First-principles data

orthorhombic Pb$_{3}$Si$_{5}$ (space group C222), on the lattice of Pb3Ge5
functional: r2SCAN meta-GGA
average nearest-neighbor distance ⟨d$_{NN}$⟩: 2.692 Å
first-shell ⟨d⟩ at the Si site: 2.502 Å

alpha-manganese sulfide (space group Fm$\bar{3}$m), on the lattice of MgS
functional: DFT (PBE)
average nearest-neighbor distance ⟨d$_{NN}$⟩: 2.611 Å
mean Mn-site bond distance (CN = 6): 2.611 Å

ordered W$_{0.5}$Mo$_{0.5}$S$_{2}$, two-dimensional structure, -1.5% biaxial strain in its plane
functional: DFT (PBEsol)
average nearest-neighbor distance ⟨d$_{NN}$⟩: 2.385 Å
height difference Δz between the highest and lowest atoms: 3.161 Å
shortest Mo–neighbor distance in the first coordination shell: 2.384 Å
distance from molybdenum to the furthest atom in its first coordination sphere: 2.388 Å

beta-Sn (space group I41/amd), +1% biaxial strain in the (110) plane, other dimensions held
functional: DFT (PBEsol)
average nearest-neighbor distance ⟨d$_{NN}$⟩: 3.034 Å
shortest Sn–neighbor distance in the first coordination shell: 3.034 Å
distance from tin to the furthest atom in its first coordination sphere: 3.199 Å

TaW (space group Cmmm), on the lattice of HfW
functional: DFT (PBE)
average nearest-neighbor distance ⟨d$_{NN}$⟩: 2.864 Å
mean Ta-site bond distance (CN = 8): 2.880 Å

trigonal ordered Ge$_{0.5}$Si$_{0.5}$C (space group P3m1), on the lattice of SnSiC2
functional: DFT (PBEsol)
average nearest-neighbor distance ⟨d$_{NN}$⟩: 2.012 Å
mean Ge-site bond distance (CN = 4): 2.067 Å

Co3NiSi8 (space group C2/m), +1% uniaxial strain along [010], other dimensions held
functional: r2SCAN meta-GGA
average nearest-neighbor distance ⟨d$_{NN}$⟩: 2.298 Å
shortest Co–neighbor distance in the first coordination shell: 2.289 Å
distance from cobalt to the furthest atom in its first coordination sphere: 2.318 Å

orthorhombic Ga$_{2}$CuLiS$_{4}$ (space group Aem2)
functional: DFT (PBEsol)
remark: doubtful
average nearest-neighbor distance ⟨d$_{NN}$⟩: 2.251 Å
lattice constant c: 10.62 Å